Cu diffusion along the coincidence-site-lattice interface between Ir(111) and O-terminated α-quartz SiO₂(0001), matched at 13:4 surface cells, rotated by 13.9°, SiO2 strained by -0.4% and -0.4% / DFT (PBEsol) (remark: the same calculation in r2SCAN missed its lab check; an idealized interface) / migration barrier of the Cu_Ir–V_Ir complex in the [1̄01] direction: 2.56 eV / migration barrier of the Cu_Ir–V_Ir complex in the [12̄1] direction: 2.56 eV / E_m^[1̄01] (Cu interstitial/interstitialcy): 0.79 eV / E_m^[12̄1] (Cu interstitial/interstitialcy): 0.79 eV